Compound & Space group & System & Functional & Remark & Result \\
\hline
manganese dioxide & I4/m & - & DFT (PBEsol) & not the ground state; doubtful & me* 1.74 mₑ \\
Sc5Sb4Se & I4/m & on the lattice of Sc5Sb4Te & DFT (PBEsol) & - & second-order elastic constant C33 153.1 GPa; second-order elastic constant C44 27.65 GPa; Poisson's ratio (Hill) 0.245; polycrystalline longitudinal elastic wave velocity vl 4.634 km s⁻¹; polycrystalline transverse sound velocity 2.694 km s⁻¹; Debye temperature from elastic constants 306.7 K \\
Sr6FeCoC8 & P-1 & on the lattice of Ba6FeCoC8 & HSE06 hybrid DFT & - & calculated band gap 0.00 eV \\
NbIr2Cu3Al2 & P3m1 & - & SevenNet-0 (machine-learned potential) & - & Hill-averaged shear modulus GH 23.58 GPa; Hill-averaged Young's modulus 67.51 GPa; second-order elastic constant C11 201.3 GPa; second-order elastic constant C12 165.4 GPa; second-order elastic constant C13 116.5 GPa; second-order elastic constant C33 277.1 GPa \\